r²SCAN predicts that Na2TmWO4(PO4) [#73] has an average volume of sodium atoms by Bader partitioning of 9.7 Å³, an average volume of thulium atoms by Bader partitioning of 11.5 Å³, an average volume of tungsten atoms by Bader partitioning of 11.7 Å³, an average volume of phosphorus atoms by Bader partitioning of 2.7 Å³ and an average volume of oxygen atoms by Bader partitioning of 17.0 Å³.

r²SCAN gives Ba2In3Ga4Ge [#115] an average volume of barium atoms by Bader partitioning of 27.9 Å³, an average volume of indium atoms by Bader partitioning of 26.8 Å³, an average volume of gallium atoms by Bader partitioning of 23.4 Å³ and an average volume of germanium atoms by Bader partitioning of 26.3 Å³.

r²SCAN predicts that CaTa4Se8 [#166] has an average volume of calcium atoms by Bader partitioning of 14.2 Å³, an average volume of tantalum atoms by Bader partitioning of 13.9 Å³ and an average volume of selenium atoms by Bader partitioning of 30.2 Å³.

r2SCAN+rVV10 predicts that C7H9N3O4 [#2] has an average volume of carbon atoms by Bader partitioning of 8.8 Å³, an average volume of hydrogen atoms by Bader partitioning of 4.0 Å³, an average volume of oxygen atoms by Bader partitioning of 16.1 Å³ and an average volume of nitrogen atoms by Bader partitioning of 13.2 Å³.

r2SCAN+U predicts that CaCo2(PO4)2 [#2] has an average volume of calcium atoms by Bader partitioning of 12.1 Å³, an average volume of cobalt atoms by Bader partitioning of 11.3 Å³, an average volume of phosphorus atoms by Bader partitioning of 2.8 Å³ and an average volume of oxygen atoms by Bader partitioning of 15.6 Å³.

r2SCAN+U predicts that KHg2Np3Cl12 [#12] has an average volume of potassium atoms by Bader partitioning of 22.1 Å³, an average volume of mercury atoms by Bader partitioning of 47.4 Å³, an average volume of neptunium atoms by Bader partitioning of 19.5 Å³ and an average volume of chlorine atoms by Bader partitioning of 34.7 Å³.

r²SCAN predicts that Ca2Pd5Au4 [Fmmm] has an average volume of calcium atoms by Bader partitioning of 14.2 Å³, an average volume of palladium atoms by Bader partitioning of 20.5 Å³ and an average volume of gold atoms by Bader partitioning of 22.3 Å³.

r2SCAN+rVV10 gives TeSe2 [P21/c] an average volume of tellurium atoms by Bader partitioning of 32.9 Å³ and an average volume of selenium atoms by Bader partitioning of 28.5 Å³.

r²SCAN gives full-Heusler LuPd2Sn an average volume of lutetium atoms by Bader partitioning of 13.6 Å³, an average volume of palladium atoms by Bader partitioning of 20.1 Å³ and an average volume of tin atoms by Bader partitioning of 20.3 Å³.

r2SCAN+rVV10 predicts that Ba2Rh [P-3m1] has an average volume of barium atoms by Bader partitioning of 42.1 Å³ and an average volume of rhodium atoms by Bader partitioning of 40.4 Å³.

r2SCAN+rVV10 predicts that BaAu3Sb [#63] has an average volume of barium atoms by Bader partitioning of 26.1 Å³, an average volume of gold atoms by Bader partitioning of 24.6 Å³ and an average volume of antimony atoms by Bader partitioning of 25.4 Å³.

r2SCAN+rVV10 gives Sr2EuI6 [#12] an average volume of strontium atoms by Bader partitioning of 20.4 Å³, an average volume of europium atoms by Bader partitioning of 22.4 Å³ and an average volume of iodine atoms by Bader partitioning of 55.5 Å³.